Simulation summary

Within DFT-PBEsol, Ce-substituted anatase TiO₂ (2 Ce on Ti sites per 8 formula units) (one quasi-random arrangement, no external stress, P1̄ space group, axes of the anatase parent cell with a ≤ b, single-domain fixed-cell response at 0 K) (remark: the same calculation in r2SCAN+rVV10 missed its lab check; the anatase cell is partly reconstructed) is found to have a secant permittivity along b between ±1 MV/cm of 86.2, a P(1 MV/cm) − P(0) along b of 7.54 μC cm⁻² and a charged energy density for a b-axis field of 1 MV/cm of 3.60 J/cm³.

A freestanding 2.95-nm-thick (110)-oriented thin film of cubic ruthenium aluminide in Pm3̄m (d = 14 ML, current parallel to [11̄0], T = 300 K) was studied in PBEsol on rescaled r²SCAN geometries (remark: not checked against measurements; functionals differ widely on its moments), where its ballistic conductance normalised to width equals 35.3 G₀/nm, its ballistic conductance per unit cross-sectional area equals 0.929 ×10¹⁵ S/m², its Sharvin conductance per unit area relative to the bulk value equals 0.678 and its conductivity relative to bulk at the same constant relaxation time equals 0.554.